Calculated properties

Crystal, Space group, Functional, Result, observed
tetragonal Pd₃Mn₂, I4/mmm, revTPSS, crystallographic density Dx 10.05 g/cc; Fermi-level density of states 0.33 per eV per atom, -
orthorhombic AlCuSeS, I2₁2₁2₁, r2SCAN+rVV10, crystallographic density Dx 4.25 g/cc; formation energy with respect to competing phases 9 meV atom⁻¹; cohesive energy 4.25 eV per atom, -
Sc2CuSi2, C2/m, r²SCAN, crystallographic density Dx 4.21 g/cc; formation energy with respect to competing phases 21 meV atom⁻¹; cohesive energy 5.00 eV per atom; Fermi-level density of states 0.55 per eV per atom, -
hexagonal In₃Zr₅, P6₃/mcm, r²SCAN, crystallographic density Dx 7.21 g/cc; formation energy with respect to competing phases 41 meV atom⁻¹; cohesive energy 4.78 eV per atom; Fermi-level density of states 1.04 per eV per atom, -
chalcostibite CuSbS2, Pnma, r2SCAN+rVV10, crystallographic density Dx 5.04 g/cc; formation energy with respect to competing phases 2 meV atom⁻¹; cohesive energy 3.60 eV per atom, density 4.95 g/cm³ (chalcostibite)
tetragonal HgPd₃Hf₂, P4mm, r²SCAN, crystallographic density Dx 13.75 g/cc; formation energy with respect to competing phases -43 meV atom⁻¹; cohesive energy 4.94 eV per atom; Fermi-level density of states 0.37 per eV per atom, -
VO2(M1), P21/c, r²SCAN, crystallographic density Dx 4.72 g/cc; formation energy with respect to competing phases 15 meV atom⁻¹; cohesive energy 6.07 eV per atom; Fermi-level density of states 0.42 per eV per atom, "density 4.65 g/cm³ (specific gravity), cohesive energy 5.96 eV per atom (heats of formation)"
trigonal InSiO₃, P3̄1m, r²SCAN, crystallographic density Dx 4.69 g/cc; formation energy with respect to competing phases 303 meV atom⁻¹; cohesive energy 5.26 eV per atom, -
tetragonal In₂AgY, I4/mmm, r²SCAN, crystallographic density Dx 7.70 g/cc; formation energy with respect to competing phases 2 meV atom⁻¹; cohesive energy 3.42 eV per atom; Fermi-level density of states 0.31 per eV per atom, -
tetragonal ZnMg₁₄CaO₁₆, I4/mmm, HSE06, crystallographic density Dx 3.79 g/cc; formation energy with respect to competing phases 39 meV atom⁻¹, -
monoclinic Zn₂Sr₃As₄, C2/m, r²SCAN, crystallographic density Dx 5.12 g/cc; formation energy with respect to competing phases 1 meV atom⁻¹; cohesive energy 3.23 eV per atom; Fermi-level density of states 0.10 per eV per atom, -
rhombohedral Sr₆ScAlB₆O₁₈, R3̄, r²SCAN, crystallographic density Dx 4.19 g/cc; formation energy with respect to competing phases -17 meV atom⁻¹; cohesive energy 6.48 eV per atom, -
tetragonal ReSc₂Si₂, P4/mbm, r²SCAN, crystallographic density Dx 6.68 g/cc; formation energy with respect to competing phases 6 meV atom⁻¹; cohesive energy 5.75 eV per atom; Fermi-level density of states 0.39 per eV per atom, -
trigonal InGeTe₃, P3̄1m, r²SCAN, crystallographic density Dx 5.65 g/cc; formation energy with respect to competing phases -22 meV atom⁻¹; cohesive energy 2.90 eV per atom, -
rhombohedral ThY₂, R3̄m, r²SCAN, crystallographic density Dx 6.99 g/cc; formation energy with respect to competing phases 8 meV atom⁻¹; cohesive energy 4.72 eV per atom; Fermi-level density of states 1.12 per eV per atom, -
cubic Al₄InCuS₈, F4̄3m, r²SCAN, crystallographic density Dx 3.49 g/cc; formation energy with respect to competing phases -2 meV atom⁻¹; cohesive energy 4.26 eV per atom, -
rhombohedral InAsTe₃, R3m, rev-vdW-DF2, crystallographic density Dx 6.45 g/cc; formation energy with respect to competing phases 21 meV atom⁻¹, -
Fe7Ni, Im-3m, r²SCAN, crystallographic density Dx 8.08 g/cc; formation energy with respect to competing phases 2 meV atom⁻¹; cohesive energy 4.71 eV per atom; Fermi-level density of states 0.29 per eV per atom, -
α-manganese(II) molybdate, -, r2SCAN+U, crystallographic density Dx 4.14 g/cc; formation energy with respect to competing phases 18 meV atom⁻¹, density 4.05 g/cm³
monoclinic Nb₂LiO₅, Cc, r²SCAN, crystallographic density Dx 4.90 g/cc; formation energy with respect to competing phases 77 meV atom⁻¹; cohesive energy 6.30 eV per atom, -
orthorhombic Ga₃Nb₂, Fdd2, r²SCAN, crystallographic density Dx 8.22 g/cc; formation energy with respect to competing phases 40 meV atom⁻¹; cohesive energy 4.63 eV per atom; Fermi-level density of states 0.46 per eV per atom, -
SnSe, R3m, r2SCAN+rVV10, crystallographic density Dx 6.07 g/cc; formation energy with respect to competing phases 40 meV atom⁻¹; cohesive energy 3.52 eV per atom, "SnSe (Pnma): density 6.179 g/cm³, cohesive energy 619 kJ/mol, or 3.21 eV per atom (heats of formation)"
cubic AlNi₆Sc₁₂, Im3̄, r²SCAN, crystallographic density Dx 4.22 g/cc; formation energy with respect to competing phases 22 meV atom⁻¹; cohesive energy 4.55 eV per atom; Fermi-level density of states 0.94 per eV per atom, -
hexagonal Sc₂CSb, P6₃/mmc, r²SCAN, crystallographic density Dx 5.16 g/cc; formation energy with respect to competing phases 5 meV atom⁻¹; cohesive energy 5.43 eV per atom; Fermi-level density of states 0.27 per eV per atom, -